DFT results

| compound | case | method | remark | result |
|---|---|---|---|---|
| anti-aligned bilayer HfSe2 under interlayer sliding (initial stacking AbC AcB, final stacking AbC BaC) | at -4% biaxial strain, sites lettered from the bottom, anions in capitals | optB86b-vdW | not checked against measurements; rough, as the gap is nearly or fully closed; sensitive to the choice of valence shells | binding energy between the layers 23.26 meV/Å²; barrier height along the sliding path 11.91 meV per unit cell; area-normalised energy barrier to interlayer sliding 1.073 meV/Å²; ideal interlayer shear strength 260 MPa |
| 4-layer-thick WS2 nanosheet with an AbA BcB CaC AcA stacking pattern | sites lettered from the bottom, anions in capitals | DFT-LDA | not checked against measurements; the LDA lacks long-range dispersion | interlayer binding energy per van der Waals gap 12.30 meV/Å² |
| 2D heterojunction of monolayer SnS2 and polar α-In2Se3-structured monolayer Ga2Se3 | 1×1 on 1×1 cells, the polar layer strained to fit, the polar layer's dipole away from SnS2, which lies on its sixfold side | r²SCAN+rVV10 | not checked against measurements | binding energy between the layers 16.47 meV/Å²; vertical separation between the closest atomic planes of neighboring layers 3.150 angstrom; polar-layer-to-SnS2 electron transfer per unit area 1.73 ×10¹² cm⁻² |
| a bilayer of α-In2Se3 (fourfold side up) on α-In2Se3 (fourfold side down) sliding from AbBcA BaCcB to AbBcA CbAaC stacking | at -4% biaxial strain, sites lettered from the bottom, anions in capitals | rev-vdW-DF2 | not checked against measurements; a layer's own planes slip at some shifts, so it may keep its form only by symmetry; sensitive to the choice of valence shells | binding energy between the layers 17.46 meV/Å²; ideal interlayer shear strength 318 MPa |
| a stack of α-In2Se3-type In2S3 (fourfold side down), α-In2Se3-type In2S3 (fourfold side down) and α-In2Se3-type In2S3 (fourfold side up) (bottom to top) in AbBcA BcCaB CbAaC stacking | sites lettered from the bottom, anions in capitals | rev-vdW-DF2 | not checked against measurements; rough, as the gap is nearly or fully closed | interlayer binding energy per van der Waals gap 16.70 meV/Å²; potential step (top vacuum minus bottom vacuum) -1002.3 mV; P_2D (out of plane, positive upward) -8.875 pC/m |
| single-layer WS2 stacked on polar single-layer CuInP2Se6 | 2×2 on 1×1 cells, the polar layer strained to fit, the polar layer's dipole towards WS2, which lies on its side with the Cu | r²SCAN+rVV10 | not checked against measurements | binding energy between the layers 17.87 meV/Å²; vertical separation between the closest atomic planes of neighboring layers 3.370 angstrom; V(top vacuum) − V(bottom vacuum) 0.336 V; polar-layer-to-WS2 electron transfer per unit area 1.97 ×10¹² cm⁻² |
| an antiparallel bilayer of PtSe2 sliding from AbC AcB to AbC BaC stacking | at -2% biaxial strain, sites lettered from the bottom, anions in capitals | DFT-LDA | not checked against measurements; the LDA lacks long-range dispersion | binding energy between the layers 15.74 meV/Å² |
| 2D heterojunction of monolayer SnSe2 and polar α-In2Se3-structured monolayer In2S3 | 1×1 on 1×1 cells, the polar layer strained to fit, the polar layer's dipole away from SnSe2, which lies on its sixfold side | optB86b-vdW | not checked against measurements | binding energy between the layers 20.55 meV/Å²; vertical separation between the closest atomic planes of neighboring layers 2.910 angstrom; V(top vacuum) − V(bottom vacuum) -1.365 V |